Q: What does DFT (r2SCAN) give for Rh at the bcc Mo Σ9 (114)[1-10] symmetric tilt GB (substituting for Mo 1.9 Å from the boundary plane, one solute atom per 0.84 nm²) (remark: this method missed its lab check)?
A: The ΔE<sub>seg</sub> (bulk Mo substitutional reference, negative = exothermic segregation) is -0.78 eV.